First-principles data

1. Y4BiS2 in Cmcm, neutral V_S defect: r2SCAN+rVV10 change in total supercell magnetisation on introducing a vacancy 0.00 μ_B
2. (11-20) ordered Ga2Ge0.5Si0.5Te2 surface in P3m1: r2SCAN+rVV10 surface energy 0.8 J m⁻²
3. (101) SrAgCuSiTe4 surface in I-4: r2SCAN (remark: perhaps lowered by a distortion) surface energy 0.3 J m⁻²
4. Sr3TaF11 in P21/c, element: F, temperature: 800, vacancies: 0: PET-MAD corrected by r2SCAN+rVV10, by classical dynamics (remark: an upper limit) log₁₀ of the MD-simulated 800 K F self-diffusivity D* (defect-free lattice, DFT-corrected machine-learning potential, may be an upper limit) -6.84 cm²/s, logarithm of the fluorine ion conductivity (or its upper limit) in the pristine crystal at 800 K -1.78 log₁₀ of S/cm